Computed values

| Formula | Symmetry | System | Theory | Remark | Result |
|---|---|---|---|---|---|
| diamond (C) | - | H_i–Si_C center, net spin 0 μB at charge +1 and 1 μB at charge 0, in a metastable form at charge +1 | DD-r2SCAN | the pair isn't bound at some charges; such values missed their lab check | vertical emission energy if radiative (electron capture at charge +1) 1.39 eV; vertical photoionization energy (electron release from charge 0) 4.28 eV; vertical emission energy if radiative (hole capture at charge 0) 1.30 eV; vertical photoionization energy (hole release from charge +1) 4.19 eV |
| sapphire (Al2O3) | - | V_O–V_O center, net spin 0 μB at charge +2 and 1 μB at charge +1 | HSE | such energies were too low in their lab check | vertical emission energy if radiative (electron capture at charge +2) 3.22 eV; vertical photoionization energy (electron release from charge +1) 5.48 eV; vertical emission energy if radiative (hole capture at charge +1) 2.63 eV; vertical photoionization energy (hole release from charge +2) 4.89 eV |
| 3C-SiC | - | Si_i, net spin 1 μB at charge +3 and 2 μB at charge +2 | HSE | the spin is unsure; depends on the cell's size; such energies were too low in their lab check | vertical emission energy if radiative (electron capture at charge +3) 0.38 eV; vertical photoionization energy (electron release from charge +2) 0.63 eV; vertical emission energy if radiative (hole capture at charge +2) 1.59 eV; vertical photoionization energy (hole release from charge +3) 1.85 eV |
| monoclinic HfO2 | P2_1/c, no. 14 | V_O–Sc_Hf center, on the O site with 3 Hf neighbours at a mean 2.08 Å, net spin 1 μB at charge 0 and 0 μB at charge -1, in a metastable form at charge -1 | r²SCAN | the host also self-traps holes; such energies were too low in their lab check | vertical emission energy if radiative (hole capture at charge -1) 2.90 eV |